Computed values

Crystal & System & Theory & Remark & Result \\
\hline
bare W(110) slab & HfCl4 adsorbed on a full inhibitor layer of phenylphosphonic acid (bound by PhPO3H2 → PC6H6O3* + ½ H2; 2.0 per nm²), 1.48 nm² surface unit cell & r2SCAN+rVV10 & - & shortest distance from the molecule's Cl to an inhibitor's H 2.50 Å; shortest distance from the molecule's Hf to an inhibitor's O 2.25 Å; elevation of the precursor's Hf above the highest non-hydrogen atom of the undisturbed layer 0.5 Å; net QTAIM (Bader) charge of the adsorbed species -0.09 e \\
bare Co(0001) & MoCl5 adsorbed on a full inhibitor layer of butanal (bound by butanal → C4H7O* + ½ H2; 6.1 per nm²), less one molecule per cell,, 1.47 nm² cell & r2SCAN+rVV10 & it binds more strongly between the inhibitors; the adsorbed precursor is ionized, so this holds only at about one per cell; the inhibitors move aside, over an unknown barrier; the reference layer relaxed to a lower form & shortest distance from the molecule's Cl to an inhibitor's H 2.61 Å; elevation of the precursor's Mo above the highest non-hydrogen atom of the undisturbed layer 1.7 Å; net QTAIM (Bader) charge of the adsorbed species -0.68 e \\
bare Pt(111) & MoCl5 adsorbed on a full inhibitor layer of butylphosphonic acid (bound by BuPO3H2 → PC4H10O3* + ½ H2; 4.8 per nm²), less one molecule per cell,, 1.67 nm² cell & r2SCAN+rVV10 & the reference layer relaxed to a lower form & shortest distance from the molecule's Cl to an inhibitor's H 2.17 Å; shortest distance from the molecule's Cl to the surface's Pt 2.46 Å; shortest distance from the molecule's Mo to an inhibitor's O 2.01 Å; elevation of the precursor's Mo above the highest non-hydrogen atom of the undisturbed layer -3.2 Å; net QTAIM (Bader) charge of the adsorbed species -0.67 e \\
amorphous Al2O3 with 7.2 OH per nm² & MoO2Cl2 adsorbed on a full inhibitor layer of octylphosphonic acid (bound by OctPO3H2 → OctPO3H2*; 4.5 per nm²), less one molecule per cell,, 1.11 nm² cell & r2SCAN+rVV10 & one patch of a glass that a learned potential made; the reference layer relaxed to a lower form; the slab has a lower form & shortest distance from the molecule's Cl to an inhibitor's H 2.04 Å; shortest distance from the molecule's Mo to an inhibitor's O 2.11 Å; elevation of the precursor's Mo above the highest non-hydrogen atom of the undisturbed layer -7.3 Å; net QTAIM (Bader) charge of the adsorbed species -0.13 e \\